compound, symmetry, system, theory, result
trigonal Co5Pt3Ni6, P3m1, -, PBEsol+DMFT, largest local d moment surviving at long times in the paramagnet 1.350 μ_B; instantaneous d-shell moment (maximum over sites) 1.817 μ_B
monoclinic TlFeSe2 (100), C2/m, 5.1 Å slab, PBEsol+DMFT, largest local d moment surviving at long times in the paramagnet 1.171 μ_B; instantaneous d-shell moment (maximum over sites) 2.104 μ_B; m*/m_band 2.452
tetragonal CrCo8, I4/mmm, -, PBEsol+DMFT, largest local d moment surviving at long times in the paramagnet 0.578 μ_B; instantaneous d-shell moment (maximum over sites) 2.217 μ_B; m*/m_band 1.992
hexagonal RhCo3 (0001), P63/mmc, 8.1 Å slab, PBEsol+DMFT, largest local d moment surviving at long times in the paramagnet 1.102 μ_B; instantaneous d-shell moment (maximum over sites) 1.746 μ_B; m*/m_band 2.497
rhombohedral Fe6Co, R-3m, -, PBEsol+DMFT, largest local d moment surviving at long times in the paramagnet 1.907 μ_B; instantaneous d-shell moment (maximum over sites) 2.401 μ_B
trigonal BaMnWO6, P312, "neutral helium interstitial, 27-atom supercell", PBEsol+DMFT, largest local d moment surviving at long times in the paramagnet 2.946 μ_B; instantaneous d-shell moment (maximum over sites) 3.149 μ_B
monoclinic MgTiTa2O8, C2, "niobium substituting for titanium, 1 out of 4", PBEsol+DMFT, largest local d moment surviving at long times in the paramagnet 0.886 μ_B; instantaneous d-shell moment (maximum over sites) 1.525 μ_B
monoclinic Cu2NiSiO5, C2/m, -, PBEsol+DMFT, largest local d moment surviving at long times in the paramagnet 1.889 μ_B; instantaneous d-shell moment (maximum over sites) 1.918 μ_B